| Compound | Symmetry | Theory | Formation energy from the elements [eV per atom] | experiment |
|---|---|---|---|---|
| MgFeO₄ | Cmcm | r2SCAN | -1.59 | - |
| 1T-PtS₂ | - | rev-vdW-DF2 | -0.41 | formation enthalpy = -0.3804 eV/atom (298 K) |
| Y₄Bi₃ | I-43d | r2SCAN+rVV10 | -0.96 | - |
| alpha-SmB₃O₆ | - | r2SCAN | -2.97 | - |
| ordered Mg₀.₈Zn₀.₂Se | R3m | r2SCAN+rVV10 | -1.31 | - |
| Ag₂CdGeTe₃S | Cm | HSE06 | -0.29 | - |
| Mn₁₂Ge₅ | R32 | r2SCAN | -0.14 | - |
| Sn₅Te₆ | R-3m | r2SCAN+rVV10 | -0.27 | - |
| CaSn₂O₃ | Pnma | r2SCAN+rVV10 | -2.04 | - |
| Y₂Ni₁₂As₇ | P-6 | r2SCAN | -0.55 | - |
| K3ThF7 | Cm | r2SCAN | -3.70 | - |
| Y₃NiGe₃ | C2/m | r2SCAN | -0.91 | - |
| CuGePS | R3m | HSE06+D3 | -0.28 | - |
| AgAlP₂Se₆ | C2 | r2SCAN+rVV10 | -0.38 | - |
| ZrW4O12 | P21/c | r2SCAN+rVV10 | -2.41 | - |
| FeCo₃Ge | R3m | r2SCAN | -0.09 | - |